{"compound": "α-Al2O3", "system": "hafnium-vacancy pair (Hf_Al–Vac_O), charge -2, spin 1/2, about C1 symmetry, nucleus: Al with 6 O at 1.79 to 2.00 Å, 3.0 Å from the atom with the most spin", "method": "r2SCAN on HSE06 geometries", "remark": "the sign means little, as η is near 1", "quadrupole coupling constant CQ(²⁷Al) [MHz]": -3.97}